baddeleyite-type HfO2, Mo_{i}, charge +3, spin 1/2, about C1 symmetry, nucleus: Mo with 7 O at 2.03 to 2.29 Å and 1 Hf at 2.50 Å, part of the defect and with the most spin by DD-PBE0 on HSE06 geometries (remark: not checked against measurements; the sign means little, as η is near 1) -> CQ(⁹⁵Mo) -9.00 MHz
Si, Mo_{Si}, charge 0, spin 1, about Td symmetry, nucleus: Mo with 4 Si at 2.44 to 2.45 Å, part of the defect and with the most spin by DFT-HSE06 (remark: not checked against measurements) -> CQ(⁹⁵Mo) 0.00 MHz